First-principles data

* AgTe3 [Im-3m], (100) surface: r2SCAN+rVV10 work function 4.60 eV
* ScInTe3 [Cmc21]: HSE06 computed least direct gap 1.27 eV
* Hf5Ge3 [P6_3/mcm], spin polarisation off: r²SCAN density 12.15 g/cm³, cohesive energy 6.17 eV/atom, states at Fermi level 0.37 per eV per atom
* MgNbN2 [P6_3/mmc]: r²SCAN energy of the cheapest swap of two unlike atoms 0.58 eV
* Ba3Fe3N5 [P-1], (100) surface: r²SCAN ionization energy 1.97 eV
* Cu2CdSnTe4 [I-42m], (112) surface plane: r2SCAN+rVV10 (remark: may be polar) surface energy 0.48 J/m²
* ScZr2Ni2 [C2/m]: r²SCAN volume 18.0 Å³ per atom
* Mn3Co2RhAs3 [Amm2]: r²SCAN magnetic moment 1.08 μB per atom